orthorhombic Ba2SrZr2O7 (Cmc21)
functional: r2SCAN
magnetic moment: 0.00 μB/atom

matlockite-type strontium fluoroiodide
functional: HSE06+D3
magnetic moment: 0.00 μB/atom

rhombohedral CoRhF6 (R-3)
functional: r2SCAN
magnetic moment: 0.50 μB/atom

rhombohedral Ra2PaSbO6 (R-3)
functional: r2SCAN
magnetic moment: 0.00 μB/atom

orthorhombic CoSnSb (Pmn21)
functional: r2SCAN
magnetic moment: 0.00 μB/atom

Ni5Co3O10 (Cm)
functional: r2SCAN+U
magnetic moment: 0.06 μB/atom

RbLaSe2 (R-3m)
functional: PBE
magnetic moment: 0.00 μB/atom

NaBaO (P4/nmm)
functional: r2SCAN
magnetic moment: 0.00 μB/atom

hexagonal LuNiPb (P-62m)
functional: r2SCAN
magnetic moment: 0.00 μB/atom

cubic HfRe2 (Fd-3m)
functional: PBE
magnetic moment: 0.00 μB/atom

orthorhombic CsBaI3 (Pnma)
functional: PBE
magnetic moment: 0.00 μB/atom

rhombohedral LiYS2 (R-3m)
functional: r2SCAN+rVV10
magnetic moment: 0.00 μB/atom

tetragonal silica (SiO2) (I-4)
functional: r2SCAN
magnetic moment: 0.00 μB/atom

ThIrGe (Pnma)
functional: r2SCAN
magnetic moment: 0.00 μB/atom

NbVCl6 (Fdd2)
functional: PBE
magnetic moment: 0.50 μB/atom

monoclinic Mg2FeO3 (C2/m)
functional: r2SCAN+U
remark: the magnetic order is undecided
magnetic moment: 0.67 μB/atom

triclinic RbNaPb2Se3 (P1)
functional: r2SCAN+rVV10
magnetic moment: 0.00 μB/atom

monoclinic LiMg2Cd2P3 (P21/m)
functional: PBEsol
magnetic moment: 0.00 μB/atom

trigonal CaTb3MgSi3 (P-31m)
functional: r2SCAN
remark: 4f moments left out
magnetic moment: 0.10 μB/atom

monoclinic K2CrF4 (P21/c)
functional: r2SCAN+U+rVV10
remark: the magnetic order is undecided
magnetic moment: 0.57 μB/atom

monoclinic CsLi3S2 (C2/m)
functional: r2SCAN
magnetic moment: 0.00 μB/atom

Fe4Ta2O9 (C2)
functional: r2SCAN
magnetic moment: 0.00 μB/atom

hexagonal ReIrB2 (P-6m2)
functional: r2SCAN
magnetic moment: 0.00 μB/atom

monoclinic NaLiMg3Sn2 (C2/m)
functional: r2SCAN
magnetic moment: 0.00 μB/atom